First-principles data

Calculations on Pt₂Ni₂Ti in P2/m (m/n superlattice, m = 1, n = 1) with mBEEF (remark: doubtful: it includes the strain energy of another functional's geometry) yield a ΔHf of -0.31 eV atom⁻¹.